Computed values

* TS of the protolysis Nb(CH₃)₃Cl₂(g) + HCl(g) → Nb(CH₃)₂Cl₃(g) + CH₄(g), singlet-state reaction: ωB97X-D3(BJ) incipient H–C bond distance 1.47 Å, BO_Mayer(H–C) of the forming bond 0.26
* amorphous phosphosilicate with a 1:8 phosphorus-to-silicon atom ratio (represented by Si₃₂P₄O₇₄), reaction P=O + NH3 → P(NH2)-OH of one molecule with one P=O bond, lowest among the bonds of this kind examined: PBE0-D3(BJ) on r²SCAN+rVV10 geometries (remark: barely checked against measurements; the glass is a bond-switching model; probably about 0.2 eV too low, to judge by coupled cluster on molecules) energy of the activated complex relative to the free gas and the bare glass 1.14 eV
* amorphous In-Ga-Zn-O (In:Ga:Zn = 4:2:3), O atom (bonded to 1 In and 3 Zn at 1.89 to 2.14 Å), quenched structure 4, no defects: LAK on r²SCAN geometries (remark: such values missed their lab check; a learned potential made the glass) NQCC C_Q for ¹⁷O -1.83 MHz
* AlN (wurtzite), Ca content 16.7% and Zr content 16.7% of cation sites, (0001) film, in-plane biaxial strain 0%, a single quasi-random Al₃₂Ca₈Zr₈N₄₈ configuration: r²SCAN+rVV10 (remark: not checked against measurements) static dielectric constant perpendicular to c at fixed strain 10.23, ε33^S (static) 13.37
* O on N's site in a stack of monoclinic ZrO2(010) between TiN(001) electrodes with 5.5 more O per nm², 4.3 Å inside the electrode from interface 1, at a site bonded to 6 Ti, 9.2×10¹³ per cm²: PBEsol (remark: one site in one model; not checked against measurements) formation energy with EF at the electrode Fermi level, relative to O₂ and N₂ molecules -1.54 eV
* gaseous Sn(OtBu)4, name: tetrakis(tert-butoxo)tin: r²SCAN-D4//ωB97X-D3(BJ) (remark: not checked against measurements) IE_v 8.33 eV, adiabatic ionisation potential (AIP) for forming the rearranged cation 8.02 eV, electron affinity (adiabatic) 1.12 eV, vertical photodetachment energy of the anion 2.32 eV
* gas-phase ion-pair formation e⁻ + Co(allyl)(CO) → Co(allyl)⁻ + CO⁺ + e⁻: B2GP-PLYP-D3(BJ)//ωB97X-D3(BJ) (remark: not checked against measurements; the double hybrid and the other functionals disagree; a ground state's spin is unsure; an electronic state is unsure) Eth (thermochemical, 0 K) 16.06 eV
* zinc telluride [F-43m, cubic], (111) ISF, 2% in-plane biaxial compression: HSE06 on r²SCAN geometries (remark: not checked against measurements) fault energy per unit area 12.2 mJ/m²
* polar Pca2₁ phase of ZrO₂ with 3.12 cat.% Be and compensating vacancies on 1.56% of O sites, zero stress, one Zr₃₁BeO₆₃ SQS supercell, coherent switching, oxygen moving across the cation planes, Pbcm pathway: LDA (remark: not checked against measurements) energy barrier for polarization reversal 129.9 meV per formula unit, E_reversed − E_initial (dopants fixed in place) 10.4 meV per formula unit, c-axis spontaneous polarization, half the polarization change on switching 70.8 μC/cm²
* amorphous In-Ga-Zn-O (In:Ga:Zn = 1:3:2), O atom (bonded to 2 In and 1 Ga at 1.88 to 2.18 Å), quenched structure 3, no defects: HSE06 on r²SCAN geometries (remark: such values missed their lab check; a learned potential made the glass) NQCC C_Q for ¹⁷O 4.86 MHz
* gaseous MnH(CO)2⁺, cation of: dicarbonylhydridomanganese: ωB97M-V//ωB97X-D3(BJ) ground state multiplicity M 6
* the gas-phase dissociative electron attachment e⁻ + HfCl3 → HfCl2⁻ + Cl: ωB97M-V//ωB97X-D3(BJ) (remark: not checked against measurements) Eth (thermochemical, 0 K) 3.79 eV
* aluminum replacing hafnium paired with a vacancy of oxygen at the 180-degree domain wall on (100) in polar orthorhombic (Pca21) Hf₀.₅Zr₀.₅O₂, tetragonal pattern flipped across the wall, polar layers lined up, alternating cation planes stacked along c, complex in the +1 charge state occupying (0, 0, 0) and (-0.25, -0.25, -0.25) of the nonpolar parent structure, 3-coordinated oxygen site, one complex every 51 Å² of wall: r²SCAN on r²SCAN+rVV10 geometries (remark: not checked against measurements; the defect changes its form as the wall passes; the defect's form is only metastable; uncorrected for its images' field, which can attract the wall) absolute energy difference between the two domains 0.183 eV
* Nb [Im-3m], free-standing 1.24 nm diameter [111] nanowire, 19 atoms per repeat: PBEsol on rescaled r²SCAN geometries (remark: functionals differ widely on its moments) maximum atomic magnetic moment 0.00 μB
* thermal ALD of RhAl on Al/Rh-terminated RhAl(110) from RhCp(CO)2, then Al(N(CH3)2)3, then H2, doses: 10 Pa for 2 s then 100 Pa for 10 s then 100 Pa for 10 s, with 5 s purges: a mean-field microkinetic model on optB88-vdW//rev-vdW-DF2 (worse than guessing on published processes) (remark: this model missed its lab check; the model has no sink for the precursor's carbon, so any that stays limits growth; no sign that the precursor is stable; near this end, the cycles swing, perhaps falsely, and their mean is taken) upper bound of the ALD temperature window, 50–400 °C scan 375 °C
* silver [Fm-3m, cubic], substitutional Al (AlAg): r²SCAN + defect scattering theory dilute-limit defect resistivity per at.% 2.18 μΩ cm per at.%
* Mo in place of one Si atom in the top plane of the Si-terminated C49-TiSi2(021) surface, axes a < c < b: rev-vdW-DF2 (remark: this method missed its lab check on pure metals; the real surface would probably be partly covered by its own adatoms; metastable, as the impurity lies lower away from the site) energy to replace one silicon atom with molybdenum using the elemental solids as reservoirs 2.02 eV, ΔE_seg (this site minus the equivalent site at 5.4 Å depth) 0.50 eV
* (110)-oriented InP with a clean surface, etch step *In + *PH2 + HCl(g) → *In-Cl + PH3(g) (HCl turning PH2 into PH3; once the site has reacted with 2 HCl), 1.47 nm² surface cell: ωB97M-V//r²SCAN+rVV10 (remark: not checked against measurements; a better way to the gas may need less; the reference surface relaxed to a lower form) E_des of the gaseous product 0.06 eV
* gas-phase DEA reaction AsOCl₃ + e⁻ → AsOCl₂⁻ + Cl: r²SCAN-D4//ωB97X-D3(BJ) (remark: not checked against measurements) Eth (thermochemical, 0 K) -1.33 eV
* the gas-phase dissociative ionization e⁻ + Sn(SiH3)4 → Sn(SiH3)3⁺ + SiH3 + 2 e⁻: r²SCAN-D4//ωB97X-D3(BJ) (remark: not checked against measurements) Eth (thermochemical, 0 K) 9.43 eV
* dried a-SiO₂ with strained, exposed Si atoms and 1.4 free OH groups per nm², C atom (in C2F3O2; bonded to 2 O and C) of reacted CF3COOH (split into C2F3O2 (on Si) and H (on O)), areal coverage of 0.69 per square nanometer: PBEsol ΔSCF on r²SCAN+rVV10 geometries (remark: not checked against measurements; one small patch, and a learned potential made the glass; the surface is metastable, as it has a lower form; other products may be lower; less sure, as electrons probably drifted into a level that the hole pulls down) C 1s binding energy shift relative to C bonded to 2 O and C in gas-phase CF₃COOH -0.73 eV
* (0001)-oriented β-Si₃N₄ with 6.0 NH₂ and 6.0 NH surface species per nm², band of the antisymmetric N-H stretch of weakly hydrogen-bonded NH2 bonded to Si (2 modes per cell) at the reacting site before the step N-H* + SiMe3Cl → N-SiMe3* + HCl, cell area 1.5 nm²: PBEsol (remark: such values missed their lab check in r2SCAN+rVV10) intensity-weighted band centre (harmonic) 3509 cm⁻¹
* hydroxylated (-111) surface of monoclinic HfO₂ with 2.3 terminal and 2.3 bridging OH groups per nm², surface O atom (bonded to 3 Hf, and to Hf of the adsorbate; 1.3 Å below the adsorbate-free surface's top heavy atom) beside the adsorbed product of the step O-Hf(NMe2)3* + H2O → O-Hf(NMe2)2(OH)* + HNMe2 (earlier: Hf(NMe2)4 binds at O-H and loses NMe2 as HNMe2), areal coverage of 0.76 per square nanometer: r²SCAN+rVV10 (remark: the product may have lower forms) minimum bond distance r_min(O–Hf) 2.21 Å, longest O–Hf bond length 2.29 Å, O–Hf(ads) bond length 2.15 Å
* 3C-SiC [F-43m], interstitial Cr, in the lowest form on its migration path: r²SCAN (remark: not checked against measurements) relaxation volume for q = +1, EF at the VBM 12.8 Å³, relaxation volume (charge state +1, electron reservoir at the CBM) 12.4 Å³
* Ru(PF₃)₅* → Ru(PF₃)₄* + PF₃* on Ru(0001) precovered with 7.5 O atoms/nm², surface cell area 1.59 nm²: RPBE//rev-vdW-DF2 (remark: an adsorbed state may be short-lived) ETS − E(separately adsorbed products) 1.30 eV
* the reaction TaI5* → TaI4* + I* on Al-terminated Al3Ta(110): harmonic transition-state theory on RPBE//rev-vdW-DF2 log10(kf/s⁻¹) at 200 °C 9.7, log10(kf/s⁻¹) at 300 °C 10.2, log10(kf/s⁻¹) at 400 °C 10.6, log10 of the reverse rate coefficient in s⁻¹ per surface site at 300 °C, for unit coverages of the reacting species -1.9, log10 of the reactive sticking coefficient at 300 °C 0.0
* polar Pca2₁ phase of HfO₂ with 12.5 cat.% Bi and compensating vacancies on 3.12% of O sites, zero external stress, single Hf₂₈Bi₄O₆₂ SQS cell, concerted ferroelectric switching via tetragonal geometry: r²SCAN+rVV10 (remark: this method missed its lab check; real films switch at far lower fields) intrinsic coercive field from max. dE/dP along the path, forward switching 13.0 MV/cm, intrinsic coercive field for backward switching, from the steepest slope of the energy path 12.6 MV/cm
* zirconium trialuminide [Pm-3m, cubic], stoichiometric compound: PBEsol + transition-state theory with r²SCAN vibrations (remark: the same calculation in r2SCAN missed its lab check on diffusion in compounds; a lower path may exist) diffusion activation energy Q at 300 °C for net transport of entire formula units (not tracer diffusion) 2.55 eV, log10 of the mass-transport (not tracer) diffusion coefficient of whole formula units in cm²/s at 100 °C -36.0, log10 of the mass-transport (not tracer) diffusion coefficient of whole formula units in cm²/s at 300 °C -23.8, log10 of the mass-transport (not tracer) diffusion coefficient of whole formula units in cm²/s at 400 °C -20.5
* amorphous WO3 with 4.1 OH per nm² (a model of tungsten's native oxide), reaction O-H* + HfCp2Me2 → O-Hf(C5H5)2Me* + CH4 (HfCp2Me2 = bis(cyclopentadienyl)dimethylhafnium), 1.46 nm² cell: rev-vdW-DF2//r²SCAN+rVV10 (remark: not checked against measurements; one patch of a glass that a learned potential made) E(adsorbed products) − E(separated reactants) -2.93 eV, overall energy change of reaction from isolated reactants to isolated products -2.71 eV, by-product desorption energy 0.21 eV
* gas-phase ligand exchange between BBr₃ and Al(CH₃)₃ to form BBr₂CH₃ and Al(CH₃)₂Br: transition-state theory with Eckart tunneling on ωB97M-V//ωB97X-D3(BJ) (remark: not checked against measurements; overstated, as the saddle lies below the reactants) log10 P_rxn (per collision, T = 100 °C, high-pressure limit) -6.1, log10 P_rxn (per collision, T = 200 °C, high-pressure limit) -6.0, log10 P_rxn (per collision, T = 300 °C, high-pressure limit) -5.8, log10 P_rxn (per collision, T = 400 °C, high-pressure limit) -5.7
* P_Ni at the NiAl(110)//Ru(0001) CSL interface, 0.93 nm² of interface per solute atom, supercell with 8:15 surface cells, rotation angle 30°, in-plane strains in Ru of -0.2% and -2.2%: PBEsol (remark: the same calculation in r2SCAN missed its lab check; an idealized interface, with no sites tried inside the Ru; the conductor would break within itself first) Rice-Wang change in work of separation per solute atom, solute on the Ru fracture surface (negative if embrittling) -0.78 eV
* (Zn, Mo) co-doped monoclinic ZrO₂ (P21/c) with 3.12% Zn and 3.12% Mo on the cation sites, fully relaxed, single Zr₃₀ZnMoO₆₄ SQS: HSE06 (remark: not checked against measurements) smallest pseudocubic lattice constant 5.142 Å, middle pseudocubic lattice parameter 5.183 Å, max(apc, bpc, cpc) 5.325 Å